With DFT-PBE, we obtain for monoclinic TaNb₃W₄Mo₄ (space group Cm) a shortest Ta–X distance (X in the first shell) of 2.787 angstrom and a maximum first-shell Ta–neighbour separation r_max of 2.820 angstrom.
With SevenNet-0 (machine-learned potential), we obtain for tetragonal TlAuSe (space group P4/mmm) (P = 15 GPa) an atomic volume of 23.7 Å3/atom.